Calculated properties

Within the study of a defect (r2SCAN+rVV10, against HSE06's band edges, with one trapped carrier's self-interaction removed), a Zn-on-Ga substitution (Zn_Ga) in orthorhombic GaTeCl in Pnnm is found to have a defect's formation energy in mid-gap, under the growth that favours it of 0.30 eV and a peak energy of the acceptor's emission of 1.36 eV. Within the study of a defect (r2SCAN, against HSE06's band edges), a Cu interstitial defect (Cu_i) in orthorhombic SiB2O5 in P212121 is found to have a defect's formation energy in mid-gap, under the growth that favours it of 2.46 eV and a mid-gap cost of interstitial Cu from its element of 2.46 eV. A P-on-S substitution (P_S) in cubic Sr3SnS4 in I-43m was studied in the study of a defect (r2SCAN, against HSE06's band edges, with one trapped carrier's self-interaction removed), where its defect's formation energy in mid-gap, under the growth that favours it equals 0.57 eV. Interstitial H in LiBaAlTe3 in Cmcm was studied in the study of a defect (r2SCAN, against HSE06's band edges), where its defect's formation energy in mid-gap, under the growth that favours it equals 1.35 eV and its formation energy of interstitial H⁺ at the valence-band top equals 0.52 eV. Interstitial F in ZnAlBO4 in Pnma was studied in the study of a defect (r2SCAN, against HSE06's band edges), where its defect's formation energy in mid-gap, under the growth that favours it equals 2.18 eV and its mid-gap cost of interstitial F from its element equals -1.09 eV. Within the study of a defect (r2SCAN, against HSE06's band edges, with one trapped carrier's self-interaction removed), a H interstitial defect (H_i) in tetragonal K2Cu2HfTe4 in P42/mcm is found to have a defect's formation energy in mid-gap, under the growth that favours it of 1.62 eV. Within the study of a defect (r2SCAN+rVV10, against HSE06's band edges), interstitial H in Zn3BeTe4 in Pmn21 is found to have a defect's formation energy in mid-gap, under the growth that favours it of 1.61 eV. Within the study of a defect (r2SCAN+rVV10, against HSE06's band edges, with one trapped carrier's self-interaction removed), a N-on-Se substitution (N_Se) in monoclinic MgBe4TeSe4 in Cc is found to have a defect's formation energy in mid-gap, under the growth that favours it of 0.77 eV. A H interstitial defect (H_i) in rhombohedral ordered Cd0.5Zn0.5Te0.5Se0.5 in R3m was studied in the study of a defect (r2SCAN, against HSE06's band edges), where its defect's formation energy in mid-gap, under the growth that favours it equals 1.78 eV. A N-on-O substitution (N_O) in rhombohedral ordered Zr0.75Ti0.25SnO3 in R-3 was studied in the study of a defect (r2SCAN+rVV10, against HSE06's band edges, with one trapped carrier's self-interaction removed), where its defect's formation energy in mid-gap, under the growth that favours it equals 1.48 eV. Within the study of a defect (r2SCAN, against HSE06's band edges), a H interstitial defect (H_i) in trigonal Ca5SnTe6 in P-3m1 is found to have a defect's formation energy in mid-gap, under the growth that favours it of 1.76 eV. Interstitial H in Be4PoSe3 in P3m1 was studied in the study of a defect (r2SCAN+rVV10, against HSE06's band edges), where its defect's formation energy in mid-gap, under the growth that favours it equals 0.91 eV.